First-principles data

DD-RSH-CAM run on WO2Cl2 [#26], Se on the Cl site (remark: further charges may be stable) finished: E(+2/+3) - E_VBM = 2.19 eV, E_CBM - E(+2/+3) = 2.45 eV, E(+1/+2) - E_VBM = 2.24 eV, E_CBM - E(+1/+2) = 2.39 eV, E(0/+1) - E_VBM = 2.97 eV, E_CBM - E(0/+1) = 1.67 eV